{"formula": "gallium aluminum antimonide GaAlSb2", "sg": "P-4m2", "case": "Ti-for-Ga substitution (Ti_{Ga}), ordered alloy, chemical potentials referenced to the elemental phases", "xc": "DFT-HSE06", "remark": "a hybrid suits this metal reservoir poorly; not checked against measurements", "formation energy ΔEf with the Fermi level at the center of the bandgap [eV]": 0.75, "defect charge state q (EF at midgap) [e]": 0.00, "formation energy at the VBM for charge state 0 [eV]": 0.75, "formation energy at the VBM for charge state -1 [eV]": 1.47}
{"formula": "rhombohedral BaTiO3", "sg": "R3m", "case": "interstitial Co, with the pure elements as reservoirs", "xc": "rev-vdW-DF2 with HSE06 band edges", "remark": "a lower state may be missing; not checked against measurements", "formation energy ΔEf with the Fermi level at the center of the bandgap [eV]": 2.47, "defect charge state q (EF at midgap) [e]": 2}
{"formula": "MgZnSe2", "sg": "P-4m2", "case": "interstitial O, an ordered alloy, with the pure elements as reservoirs", "xc": "r²SCAN+rVV10 with HSE06 band edges", "remark": "a lower state may be missing; not checked against measurements", "formation energy ΔEf with the Fermi level at the center of the bandgap [eV]": -0.81, "defect charge state q (EF at midgap) [e]": 0.00}
{"formula": "MgZnO2", "sg": "Pmc21", "case": "Ta on Mg's site, an ordered alloy, with the pure elements as reservoirs", "xc": "rev-vdW-DF2 with HSE06 band edges", "remark": "an unsure finite-size correction; not checked against measurements", "formation energy ΔEf with the Fermi level at the center of the bandgap [eV]": -0.38, "defect charge state q (EF at midgap) [e]": 3}
{"formula": "boron nitride (BN)", "sg": "F-43m", "case": "Sr-for-B substitution (Sr_{B}), μi = μi(pure element) for every species", "xc": "rev-vdW-DF2 with HSE06 band edges", "remark": "not converged with the cell's size; not checked against measurements", "formation energy ΔEf with the Fermi level at the center of the bandgap [eV]": 14.08, "defect charge state q (EF at midgap) [e]": -1}
{"formula": "orthorhombic perovskite lead zirconium oxide", "sg": "Pbam", "case": "interstitial As (As_{i}), μi = μi(pure element) for every species", "xc": "DFT-HSE06", "remark": "a lower state may be missing; not checked against measurements", "formation energy ΔEf with the Fermi level at the center of the bandgap [eV]": 2.92, "defect charge state q (EF at midgap) [e]": 3, "formation energy at the VBM for charge state +3 [eV]": -2.96, "formation energy at the VBM for charge state +2 [eV]": -0.71, "formation energy at the VBM for charge state -1 [eV]": 6.60, "formation energy at the VBM for charge state -3 [eV]": 12.30}
{"formula": "PZT 50/50 (Pb2ZrTiO6)", "sg": "R3m", "case": "interstitial P (P_{i}), μi = μi(pure element) for every species", "xc": "DFT-HSE06", "remark": "a lower state may be missing; an unsure finite-size correction; not checked against measurements", "formation energy ΔEf with the Fermi level at the center of the bandgap [eV]": 0.60}
{"formula": "Al8SbAs7", "sg": "F-43m", "case": "interstitial O, an ordered alloy, with the pure elements as reservoirs", "xc": "r²SCAN with HSE06 band edges", "remark": "a lower state may be missing; not checked against measurements", "formation energy ΔEf with the Fermi level at the center of the bandgap [eV]": -2.34, "defect charge state q (EF at midgap) [e]": -2}
{"formula": "magnesium cadmium telluride Mg3CdTe4", "sg": "P-43m", "case": "B-for-Te substitution (B_{Te}), ordered alloy, chemical potentials referenced to the elemental phases", "xc": "rev-vdW-DF2 with HSE06 band edges", "remark": "not checked against measurements", "formation energy ΔEf with the Fermi level at the center of the bandgap [eV]": 5.51, "defect charge state q (EF at midgap) [e]": -1}
{"formula": "tungstic oxide (WO3)", "sg": "P21/c", "case": "Ba-for-W substitution (Ba_{W}), μi = μi(pure element) for every species", "xc": "DFT-HSE06", "remark": "a hybrid suits this metal reservoir poorly; not checked against measurements", "formation energy ΔEf with the Fermi level at the center of the bandgap [eV]": 6.47, "defect charge state q (EF at midgap) [e]": 0.00, "formation energy at the VBM for charge state 0 [eV]": 6.47, "formation energy at the VBM for charge state -2 [eV]": 10.06, "formation energy at the VBM for charge state -4 [eV]": 14.65}
{"formula": "Al7BN8", "sg": "Cm", "case": "Cr-for-Al substitution (Cr_{Al}), at the 4b lattice site of an ordered alloy, with 4 nitrogen neighbours averaging 1.90 Å from the site, atoms exchanged with the pure elemental phases", "xc": "DFT-HSE06", "remark": "a hybrid suits this metal reservoir poorly; not checked against measurements", "formation energy ΔEf with the Fermi level at the center of the bandgap [eV]": 2.73, "defect charge state q (EF at midgap) [e]": 0.00, "formation energy at the VBM for charge state +3 [eV]": -0.66, "formation energy at the VBM for charge state +2 [eV]": -0.42, "formation energy at the VBM for charge state +1 [eV]": 0.33, "formation energy at the VBM for charge state 0 [eV]": 2.73}
{"formula": "BiSbTe3", "sg": "P2/m", "case": "Li-for-Bi substitution (Li_{Bi}), ordered alloy, chemical potentials referenced to the elemental phases", "xc": "r²SCAN+rVV10 with HSE06 band edges", "remark": "an unsure finite-size correction; not checked against measurements", "formation energy ΔEf with the Fermi level at the center of the bandgap [eV]": -1.13, "defect charge state q (EF at midgap) [e]": -2}
{"formula": "zinc-blende indium(III) antimonide", "sg": "F-43m", "case": "interstitial Ar (Ar_{i}), μi = μi(pure element) for every species", "xc": "r²SCAN+rVV10 with HSE06 band edges", "remark": "an unsure finite-size correction; a lower state may be missing; not checked against measurements", "formation energy ΔEf with the Fermi level at the center of the bandgap [eV]": 2.06, "defect charge state q (EF at midgap) [e]": 0.00}
{"formula": "ferroelectric lithium tantalate", "sg": "R3c", "case": "Bi-for-Li substitution (Bi_{Li}), μi = μi(pure element) for every species", "xc": "DFT-HSE06", "remark": "not checked against measurements", "formation energy ΔEf with the Fermi level at the center of the bandgap [eV]": 3.03, "defect charge state q (EF at midgap) [e]": 2, "formation energy at the VBM for charge state +4 [eV]": -5.94, "formation energy at the VBM for charge state +2 [eV]": -2.40}
{"formula": "orthorhombic antimony(III) selenide", "case": "Bi-for-Se substitution (Bi_{Se}), 4c site, 3 antimony neighbours, average distance 2.87 Å, chemical potentials fixed at the pure-element values", "xc": "r²SCAN+rVV10 with HSE06 band edges", "remark": "a lower state may be missing; not checked against measurements", "formation energy ΔEf with the Fermi level at the center of the bandgap [eV]": 1.21, "defect charge state q (EF at midgap) [e]": 1}
{"formula": "magnesium zinc selenide MgZn7Se8", "sg": "F-43m", "case": "interstitial Ru (Ru_{i}), ordered alloy, chemical potentials referenced to the elemental phases", "xc": "r²SCAN with HSE06 band edges", "remark": "a lower state may be missing; not checked against measurements", "formation energy ΔEf with the Fermi level at the center of the bandgap [eV]": 3.25, "defect charge state q (EF at midgap) [e]": 1}
{"formula": "MgAl2O4 spinel", "sg": "Fd-3m", "case": "Ce on Mg's site, with the pure elements as reservoirs", "xc": "DFT-HSE06", "remark": "a hybrid suits this metal reservoir poorly; not checked against measurements", "formation energy ΔEf with the Fermi level at the center of the bandgap [eV]": -0.10, "defect charge state q (EF at midgap) [e]": 1, "formation energy at the VBM for charge state +2 [eV]": -6.30, "formation energy at the VBM for charge state +1 [eV]": -3.69, "formation energy at the VBM for charge state 0 [eV]": 3.27}
{"formula": "InAl3P4", "sg": "P-43m", "case": "Er on In's site, an ordered alloy, with the pure elements as reservoirs", "xc": "rev-vdW-DF2 with HSE06 band edges", "remark": "the guest's 4f shell is frozen; not checked against measurements", "formation energy ΔEf with the Fermi level at the center of the bandgap [eV]": -0.78, "defect charge state q (EF at midgap) [e]": 0.00}
{"formula": "hexagonal molybdenum ditelluride", "case": "Mg-for-Mo substitution (Mg_{Mo}), μi = μi(pure element) for every species", "xc": "r²SCAN+rVV10 with HSE06 band edges", "remark": "not checked against measurements", "formation energy ΔEf with the Fermi level at the center of the bandgap [eV]": 1.78, "defect charge state q (EF at midgap) [e]": -1}
{"formula": "InAl3As4", "sg": "P-43m", "case": "interstitial Cr, an ordered alloy, with the pure elements as reservoirs", "xc": "rev-vdW-DF2 with HSE06 band edges", "remark": "a lower state may be missing; not checked against measurements", "formation energy ΔEf with the Fermi level at the center of the bandgap [eV]": 2.14, "defect charge state q (EF at midgap) [e]": 1}
{"formula": "luzonite-type Ga3AlAs4", "case": "P-for-Al substitution (P_{Al}), ordered alloy, chemical potentials referenced to the elemental phases", "xc": "DFT-HSE06", "remark": "not checked against measurements", "formation energy ΔEf with the Fermi level at the center of the bandgap [eV]": 3.09, "defect charge state q (EF at midgap) [e]": 1, "formation energy at the VBM for charge state +2 [eV]": 1.42, "formation energy at the VBM for charge state +1 [eV]": 2.25, "formation energy at the VBM for charge state 0 [eV]": 3.25}
{"formula": "paraguanajuatite (bismuth triselenide)", "case": "Mn-for-Bi substitution (Mn_{Bi}), μi = μi(pure element) for every species", "xc": "r²SCAN+rVV10 with HSE06 band edges", "remark": "not checked against measurements", "formation energy ΔEf with the Fermi level at the center of the bandgap [eV]": -0.55, "defect charge state q (EF at midgap) [e]": -1}
{"formula": "alpha-quartz GeO2", "sg": "P3121", "case": "interstitial Ar, with the pure elements as reservoirs", "xc": "rev-vdW-DF2 with HSE06 band edges", "remark": "a lower state may be missing; not checked against measurements", "formation energy ΔEf with the Fermi level at the center of the bandgap [eV]": 2.54, "defect charge state q (EF at midgap) [e]": 0.00}
{"formula": "HZO (HfZrO4)", "sg": "Cmmm", "case": "Sr-for-Zr substitution (Sr_{Zr}), μi = μi(pure element) for every species", "xc": "r²SCAN with HSE06 band edges", "remark": "not checked against measurements", "formation energy ΔEf with the Fermi level at the center of the bandgap [eV]": 4.36, "defect charge state q (EF at midgap) [e]": -2}